DFT results

| Crystal | Symmetry | Case | Method | Remark | Result |
|---|---|---|---|---|---|
| Mn$_{5}$ZnGa$_{2}$(100) slab | I4/mmm | 7.5 Å film | GGA-PBEsol | doubtful: the cells may be in different spin or electronic states, so their differences needn't come from the stated change | N(E) within ~0.2 eV of E$_{F}$ 0.827 states/eV per atom; spin polarisation near the Fermi level -19.35 % |
| CrCu$_{8}$(110) slab | I4/mmm | 10.8 Å film | HSE | - | N(E) within ~0.2 eV of E$_{F}$ 0.253 states/eV per atom; spin polarisation near the Fermi level -11.28 % |
| TaIr$_{2}$(010) slab | Cmmm | 6.0 Å film | GGA-PBEsol | - | N(E) within ~0.2 eV of E$_{F}$ 1.012 states/eV per atom |
| Au$_{8}$Ag$_{3}$ | - | (100)-oriented film, about 13 Å thick ({510} on the underlying cubic axes), with Pt for the outermost Au | HSE | - | N(E) within ~0.2 eV of E$_{F}$ 0.252 states/eV per atom |
| Ti2IrGe2 | C2/m | - | r²SCAN+SOC | - | N(E) within ~0.2 eV of E$_{F}$ 0.559 states/eV per atom |
| MAX-phase Ti$_{2}$GaC | - | - | HSEsol | - | N(E) within ~0.2 eV of E$_{F}$ 0.263 states/eV per atom |
| PtSnTe(100) slab | Pca2$_{1}$ | 6.5 Å film | r²SCAN | - | N(E) within ~0.2 eV of E$_{F}$ 0.216 states/eV per atom |
| Au3Sn2Sb | - | (110) film, about 13 Å thick (on the ordered crystal's own axes), with In for the outermost Sn | HISS | - | N(E) within ~0.2 eV of E$_{F}$ 0.297 states/eV per atom |